Calculated properties

compound	case	method	remark	result
non-crystalline Ga₂O₃	non-defective cell, melt-quench realization 6	LAK ΔSCF on r2SCAN geometries	such values missed their lab check; a learned potential made the glass	change in the mean binding-energy difference O 1s less Ga 2p (relative to crystalline β-Ga2O3) -0.04 eV
amorphous InGaZnO_x (In/Ga/Zn molar ratio 1/1/4)	non-defective	LAK ΔSCF on r2SCAN geometries	such values missed their lab check; a learned potential made the glass	change in the mean binding-energy difference O 1s less Ga 2p (relative to crystalline β-Ga2O3, mean over 6 quenched samples) -0.21 eV; change in the mean binding-energy difference O 1s less Ga 2p (relative to crystalline β-Ga2O3, lowest of 6 quenched samples) -0.44 eV; change in the mean binding-energy difference O 1s less Ga 2p (relative to crystalline β-Ga2O3, highest of 6 quenched samples) -0.11 eV; scatter (1σ) of the change in the mean binding-energy difference O 1s less Ga 2p (over 6 quenched samples) 0.13 eV; change in the mean binding-energy difference O 1s less In 3d (relative to crystalline In2O3, mean over 6 quenched samples) 0.12 eV; change in the mean binding-energy difference O 1s less In 3d (relative to crystalline In2O3, lowest of 6 quenched samples) 0.03 eV